According to HSE12s, MoRu2IrAl2 in No. 107 (remark: doubtful) has an energy of mixing from MoIr3Al2 and MoRu3Al2 in the P4/mmm structure of -18.08 meV/atom.